DFT results

| crystal | case | functional | remark | result |
|---|---|---|---|---|
| an O vacancy near the interface of amorphous SiO2 on amorphous InGaZnO4 (model 2) | 6.4 Å into the amorphous InGaZnO4 from interface 2 | HISS | one site in one model; one charge is only metastable; the glass itself may hold the carrier; includes a wider rearrangement of the stack; a lower structure may be missing; the same calculation in HSE06 missed its lab check | transition level above valence band of amorphous InGaZnO4 (+2/0) 3.98 eV |
| Al_Ga with added F near the a-Al2O3/a-InGaZnO4 interface | 6.3 Å into the amorphous InGaZnO4 from interface 1 | DFT-HSE06 | one site in one model; the glass itself may hold the carrier; this method missed its lab check | transition level above valence band of amorphous InGaZnO4 (0/-1) 0.75 eV |